DFT results

| compound | case | method | C-H distance in the transition state (breaking bond) [Å] | H-O distance in the transition state (forming bond) [Å] | magnitude of the transition state's imaginary frequency (rigid slab) [cm-1] | net Bader charge on the adsorbate in the transition state [e] | zero-point correction to the forward barrier [eV] |
|---|---|---|---|---|---|---|---|
| reaction Ir(CH2CHCHCH2)(Cp)* + O* → Ir(cyclo[CCHCHCHCH])(CH2CHCHCH2)* + OH* on Ir(211) precovered with 7.7 O per nm² | A = 1.82 nm² | rev-vdW-DF2 | 1.29 | 1.31 | 1210 | -0.16 | -0.16 |